{"formula": "an O vacancy with added H near the interface of SiO2 on relaxed Si0.25Ge0.75(001)", "case": "0.0 Å into the amorphous SiO2 from interface 1", "xc": "HISS", "remark": "one site in one model; a metastable level in HSE06; the same calculation in HSE06 missed its lab check", "transition level above valence band of Si0.25Ge0.75 (+1/0) [eV]": 0.64, "transition level above valence band of Si0.25Ge0.75 (0/-1) [eV]": 0.43}